{"formula": "WPt4Cu3", "sg": "#139", "case": "(100) surface plane, 5.8 Å slab", "xc": "HSE06", "density of electronic states g(E) within roughly 0.2 eV on either side of the Fermi level [states/eV per atom]": 0.427}
{"formula": "Au9AgIn2", "sg": "#123", "case": "neutral indium self-interstitial, relative to the pure elements, supercell of 24 atoms", "xc": "LDA", "remark": "doubtful: it includes the strain energy of another functional's geometry", "formation enthalpy [eV]": 2.63}
{"formula": "CsK2InF4", "sg": "#8", "xc": "PBEsol", "directionally averaged hole effective mass (harmonic mean) [m_0]": 1.626, "Voigt–Reuss–Hill shear modulus [GPa]": 6.28, "VRH Young's modulus [GPa]": 16.92, "max. Γ phonon freq. (computed cell) [cm-1]": 280.2, "mixing enthalpy with respect to R3m Cs3InF4 and R3m K3InF4 [meV atom⁻¹]": 28.52, "isotropic Poisson ratio (VRH)": 0.348}
{"formula": "Cs3LaI6", "sg": "#84", "case": "chlorine dopant on an iodine site (5-fold site), sublattice concentration 1/24", "xc": "HISS", "calculated largest spacing between adjacent energy levels near the Fermi level [eV]": 4.692, "calculated energy gap between occupied and unoccupied states [eV]": 4.692}
{"formula": "cubic yttrium oxide", "sg": "#206", "case": "niobium dopant on an yttrium site (site 1 of 2), sublattice concentration 1/16", "lab value": "undoped Y2O3 (cubic, Ia-3): band gap = 5.6 eV", "xc": "r2SCAN", "calculated largest spacing between adjacent energy levels near the Fermi level [eV]": 3.325, "calculated energy gap between occupied and unoccupied states [eV]": 0.000}
{"formula": "Cd2OSe", "sg": "#36", "case": "(110) surface plane, 10.8 Å slab", "xc": "HSE06", "remark": "doubtful: the cells may differ in a second way, such as a distortion that only some of them made, so their differences needn't come from the stated change", "calculated band gap [eV]": 1.59}
{"formula": "Cd2ZnHg5S6Se2", "sg": "#1", "xc": "MACE-MPA-0 (machine-learned potential)", "aggregate shear-wave velocity VS [km s⁻¹]": 1.507, "elastic Debye temperature θD [K]": 168.7}
{"formula": "Ag2HgGeSSe3", "sg": "#8", "case": "(010) surface plane, 8.3 Å slab", "xc": "PET-MAD-S 1.6+D3(BJ) (machine-learned potential)", "specific surface energy [J m⁻²]": 0.43}